We ran HSE on Sn on Si's site next to a vacancy of O in α-quartz SiO2 (space group P3221) (charge -1, spin 1/2, about C1 symmetry, nucleus: O with 2 Si at 1.61 to 1.62 Å, 3.35 Å from the atom with the most spin) and found that its isotropic ¹⁷O hyperfine coupling a is -15.4 MHz, its axial ¹⁷O hyperfine coupling b (A∥ = a + 2b) is -1.38 MHz, its quadrupole coupling eQVzz/h of ¹⁷O is -5.59 MHz, its field-gradient asymmetry η is 0.16, its net spin on the atom (in its Voronoi cell) is 0.027 electrons and its net s spin on the atom (in its PAW sphere) is 0.002 electrons.
When CH3NCH adsorbed on Si-terminated CoSi2(111) precovered with 13.5 Si per nm² (1.12 nm² cell) is calculated with rev-vdW-DF2 (remark: this method missed its lab check on clean surfaces; the surface itself rearranges), the formation energy (against CH4(g), NH3(g) and H2(g)) is 1.83 eV and the change in adsorption energy from the clean surface (positive if weaker) is -0.06 eV.
We ran optB88-vdW//r2SCAN+rVV10 on the reaction [C4H7O]* + Ru(dmbd)(CO)3 → [C4H7O]Ru(dmbd)(CO)2* + CO (Ru(dmbd)(CO)3 = tricarbonyl(2,3-dimethylbutadiene)ruthenium) at a full inhibitor layer of butanal (bound by butanal → C4H7O* + ½ H2; 3.8 per nm²), less one molecule per cell, on bare Ru(0001) (1.57 nm² cell) (remark: not checked against measurements) and found that its reaction energy (from the separated reactants to the separated products) is -0.56 eV.
We ran r2SCAN-D4//ωB97X-D3(BJ) on gas-phase protolytic ligand exchange between Zn(C2H5)2 and HN(CH3)2 forming Zn(N(CH3)2)(C2H5) and C2H6 and found that its reaction enthalpy at 298 K is -46.9 kJ/mol.
We ran HSE06 on r2SCAN geometries on Ge:Sb (Fd-3m, [Sb] = 8.1×10²⁰ cm⁻³, 1.85% of Ge sites) (periodic charge-neutral doping, pristine r2SCAN lattice constants, SOC not included, using the L-valley conduction band edge) (remark: this method missed its lab check) and found that its rise of the absorption edge (undoped host with as many electrons in rigid bands) is 0.502 eV, its optical effective mass (undoped host with as many electrons in rigid bands) is 0.176 m_e and its unscreened plasma energy (undoped host with as many electrons in rigid bands) is 2.52 eV.
When Pca2_1 ZrO2:Sn with 6.25% Sn on the cation sublattice and 1.56% uncompensated O vacancies on the O sublattice (fully relaxed (zero stress), one Zr30Sn2O63 SQS realization, single ferroelectric domain, Voigt axes 1 ∥ long lattice vector and 3 ∥ P counted from fluorite) is calculated with GGA-PBEsol (remark: not checked against measurements), the piezoelectric constant e33 is -1.54 C/m², the piezoelectric constant e31 is -1.86 C/m², the piezoelectric constant e32 is -1.97 C/m², the piezoelectric constant e15 is -0.32 C/m² and the piezoelectric constant e24 is 0.72 C/m².
When the chromium–rhenium neutral-atom pair in isolation (classical trajectories on the repulsive branch of the lowest potential curve found, Cr impinging on stationary Re, laboratory impact energy) is calculated with scalar-relativistic r2SCAN (remark: not checked against measurements), the nuclear stopping cross section (at 128 eV) is 167 eV Å², the nuclear stopping cross section (at 384 eV) is 337 eV Å², the nuclear stopping cross section (at 1279 eV) is 663 eV Å² and the nuclear stopping cross section (at 3838 eV) is 1090 eV Å².
We ran r²SCAN on an O atom (bonded to 1 In and 3 Ga; to 3 Ga without the defect; 3.13 Å from the defect) at interstitial H (charge -1; as a hydroxyl; nearest metals Ga at 2.5 Å, Ga at 2.6 Å, Ga at 2.6 Å, In at 2.9 Å and In at 2.9 Å) in amorphous In-Ga-Zn-O (In:Ga:Zn = 2:3:1) (remark: such values missed their lab check; a learned potential made the glass; it may ionize in a larger cell; metals trap two of the electrons, and in HSE06 such forms are almost never as stable as charge +1) and found that its quadrupole coupling C_Q of ¹⁷O is 2.95 MHz and its field-gradient asymmetry η is 0.40.